Simulation summary

formula	system	theory	remark	log10(sr) at 300 °C, with sr the reactive sticking coefficient without blocking by the layer
splitting of Ru(CO)4* into Ru(CO)3* and CO* on the aluminum-terminated (100) face of RuAl already carrying 13.0 adsorbed hydrogen atoms per square nanometer	supercell area of 1.07 nm²	harmonic transition-state theory on optB88-vdW//rev-vdW-DF2	the same calculation in rev-vdW-DF2 missed its lab check on clean surfaces' barriers; the saddle has no imaginary mode on a rigid slab; the layer rearranges into a higher form than its reference, and a lower one may exist; may be too fast, as any rise to the separated fragments isn't counted	0.0